At the rev-vdW-DF2 level, the reaction HCOOH* → HCO* + OH* on Rh(211) precovered with 1.7 (EtCp) per nm² (1.78 nm² cell) (remark: this method missed its lab check on clean surfaces' barriers; the clean surface's cell may differ in width) shows a coverage-induced shift of the transition-state energy from its clean-surface value, both relative to the gas phase of -0.06 eV.
According to optB88-vdW//rev-vdW-DF2, the surface step Mo(C₆H₆)₂* → Mo(C₆H₆)* + C₆H₆* on Si-terminated tetragonal MoSi₂(112) with a preadsorbed Mo coverage of 19.4 nm⁻² (1.65 nm² of surface per periodic cell) (remark: the same calculation in rev-vdW-DF2 missed its lab check on clean surfaces' barriers; the barrier may be far too high, as the path may not begin at the reactant's lowest pose; the surface itself rearranges; the clean surface's value is doubtful; only an estimate, as no saddle converged; it binds differently on the clean surface) has a coverage-induced shift of the transition-state energy from its clean-surface value, both relative to the gas phase of -5.42 eV.
According to rev-vdW-DF2, the reaction Ru(CH2CHCHCH2)(PhEt)* → Ru(cyclo[C(CHCH3)CHCHCHCHCH])(CH2CHCHCH2)* + H* on Ru(0001) precovered with 0.6 PhEt per nm² (1.59 nm² cell, PhEt: ethylbenzene) (remark: this method missed its lab check on clean surfaces' barriers; the barrier may be far too high, as the path may not begin at the reactant's lowest pose) has a coverage-induced shift of the transition-state energy from its clean-surface value, both relative to the gas phase of 0.39 eV.
At the RPBE//rev-vdW-DF2 level, O₂* → 2 O* on Me-amd-precovered Ir(111) (2.5 Me-amd nm⁻²) (1.61 nm² cell, Me-amd: N,N'-dimethylacetamidinate) (remark: the clean surface's cell may differ in width) shows a coverage-induced shift of the transition-state energy from its clean-surface value, both relative to the gas phase of -0.38 eV.
According to rev-vdW-DF2, bond scission in SiH₃N(CH₃)₂* to give N(CH₃)₂* and SiH₃* on Si-terminated NiSi₂(111) with a pre-existing Ni adlayer of 15.6 atoms per nm² (1.15 nm² of surface per periodic cell) (remark: this method missed its lab check on clean surfaces' barriers; it binds differently on the clean surface; the clean surface's value is doubtful) has a coverage-induced shift of the transition-state energy from its clean-surface value, both relative to the gas phase of -0.68 eV.
According to r2SCAN+rVV10//rev-vdW-DF2, the reaction Ru(C6H6)(chd)* → Ru(cyclo[CCHCHCHCHCH])(chd)* + H* on Al-terminated RuAl(100) precovered with 1.9 CH3CH(CH2)CH3 per nm² (1.61 nm² cell, chd: 1,3-cyclohexadiene) (remark: the same calculation in rev-vdW-DF2 missed its lab check on clean surfaces' barriers; the barrier may be too low, as DFT didn't follow the whole path; it binds differently on the clean surface) has a coverage-induced shift of the transition-state energy from its clean-surface value, both relative to the gas phase of -0.30 eV.
At the RPBE//rev-vdW-DF2 level, *MoBr₄ → *MoBr₃ + *Br on CO*-precovered Mo(110), 10.7 CO* nm⁻² (1.12 nm² of surface per periodic cell) (remark: the clean surface's value is doubtful; it binds differently on the clean surface) shows a coverage-induced shift of the transition-state energy from its clean-surface value, both relative to the gas phase of 5.16 eV.
According to RPBE//rev-vdW-DF2, dissociation of adsorbed SiH₄ into SiH₃* and H* on the Co/Si-terminated (100) surface of CoSi at a Cp precoverage of 1.9 nm⁻² (1.56 nm² of surface per periodic cell) (remark: the clean surface's value is doubtful; the clean surface's cell may differ in width) has a coverage-induced shift of the transition-state energy from its clean-surface value, both relative to the gas phase of 0.02 eV.
According to rev-vdW-DF2, the reaction SiH3CH3* → CH3* + SiH3* on Si-terminated PtSi(011) (axes b < a < c) precovered with 5.1 F per nm² (1.58 nm² of surface per periodic cell) (remark: this method missed its lab check on clean surfaces' barriers; it binds differently on the clean surface) has a coverage-induced shift of the transition-state energy from its clean-surface value, both relative to the gas phase of 0.77 eV.
At the optB88-vdW//rev-vdW-DF2 level, SiH₂Cl₂* → SiHCl₂* + H* on Br-precovered, Si-terminated Mo₃Si(110) (7.4 Br/nm²) (1.35 nm² of surface per periodic cell) (remark: the same calculation in rev-vdW-DF2 missed its lab check on clean surfaces' barriers; the saddle has no imaginary mode on a rigid slab; the layer rearranges into a higher form than its reference, and a lower one may exist; it binds differently on the clean surface) shows a coverage-induced shift of the transition-state energy from its clean-surface value, both relative to the gas phase of 2.18 eV.
According to r2SCAN+rVV10//rev-vdW-DF2, N(CH₃)₂* → CH₃NCH₂* + H* on C-precovered, Al-terminated Al₃Ti(110) (11.4 C/nm²) (1.4 nm² of surface per periodic cell) (remark: the same calculation in rev-vdW-DF2 missed its lab check on clean surfaces' barriers; the barrier may be too high, as the path starts above the reactants' lowest state; the surface itself rearranges; may include a further rebuilding of the surface) has a coverage-induced shift of the transition-state energy from its clean-surface value, both relative to the gas phase of -1.32 eV.